Calculated properties

r²SCAN gives the barium copper gallium silicide Ba₄CuGaSi₂ (Cm) a formation energy of -0.4 eV per atom.
r2SCAN+rVV10 predicts that Ga1 Mg2 O6 Sb1 (R3) has a hole mass in the heaviest direction of 3.73 mₑ, a holes' distance to the next band at their edge of 0.17 eV, an electrons' least distance to the next band, among the states near their edge of 4.35 eV and a holes' least distance to the next band, among the states near their edge of 0.03 eV.
HSE gives InSbO4 (P21/c) a calculated least direct gap of 2.81 eV.
vdW-DF-cx gives the silver tungsten selenide Ag₂WSe₄ (I4̄2m) a volume of 26 Å³ per atom.
r2SCAN+rVV10 gives LiMgCl3 (P-31m) an exfoliation energy of 14.0 meV/Å².
VASP (PBEsol with hybrid band edges) gives GaAs doped to 10^17 cm⁻³ with beryllium, grown at 720 °C in 10^−1 bar of hydrogen with the anion chemical potential a fraction 0.4 of the way from the anion-poor to the anion-rich limit, and subsequently annealed at 550 °C a log10 of the holes per cm³ of 16.98, a log10 of the compensating charge per cm³ of 12.69 and a supersaturation of -1.06 eV.
r²SCAN predicts that the (110) surface of WAl12 (Im-3) (another cut) has a surface energy of 1.3 J/m².
r²SCAN gives the thallium hafnium fluoride TlHfF₇ (P4₂nm) a density of 6.32 g/cm³, an energy above competing phases of 33 meV/atom and a cohesive energy of 4.74 eV/atom.
r²SCAN gives the (001) surface of RbYNi4As4 (P4/nmm) (no spin) a surface energy of 0.4 J/m².
r²SCAN predicts that spinel HgAl₂S₄ has a formation energy of -1.0 eV per atom.
In experiments on V (Im-3m), the work function is 4.44 eV (contact potential). r²SCAN gives bcc V (310) a work function of 3.9 eV.
r²SCAN predicts that a (0001)-oriented surface of actinium palladium phosphide AcPdP (P6̄m2) has a work function of 2.3 eV.
r²SCAN predicts that the lead lanthanum fluoride Pb₂LaF₇ (C2/m) (no spin) has a density of 6.97 g/cm³.
Our DFT code (PBEsol) gives Si: the Si(001) surface with 1 B, 1 Cl and 2 H added, structure 9fad98 an energy from the start of -2.71 eV.
TASK predicts that vacancy-ordered double perovskite K₂PdCl₆ has a calculated excess of the least direct gap over the band gap in TASK of 0.02 eV.
r²SCAN gives MoSBr (F-43m) a density of 5.48 g/cm³, an energy above competing phases of -24 meV/atom and a cohesive energy of 4.21 eV/atom.
r²SCAN gives α-Na₂MoO₄ an electronic permittivity by r2SCAN of 2.81.
GGA-PBE predicts that KNi2P2 (I4/mmm) has an energy above competing phases of -25 meV/atom.
r²SCAN predicts that a (010)-oriented surface of Ca-Ga compound CaGa₄ (C2/m) (another cut) has a surface energy of 1.0 J/m².
effective-mass theory with HSE06 parameters and dopant level gives GaP with 1×10¹⁷ cm⁻³ Zn at +0.165% strain (remark: the next with an even envelope) a splitting to the next level of 8.97 meV.
r2SCAN+rVV10 predicts that a (0001)-oriented surface of thallium palladium selenide TlPd₂Se₃ (P3̄m1) has a surface energy of 0.3 J/m².
r²SCAN gives the magnesium indium phosphide Mg₃InP₃ (P2₁/c) a density of 2.87 g/cm³ and a cohesive energy of 3.16 eV/atom.
r2SCAN+rVV10 predicts that a (001)-oriented surface of Nb-Sn compound Nb₂Sn₅ (P4/mbm) (remark: perhaps lowered by a distortion) has a surface energy of 0.6 J/m².
r²SCAN gives wolframite-type ScTaO₄ (P2/c) a calculated least direct gap of 4.64 eV.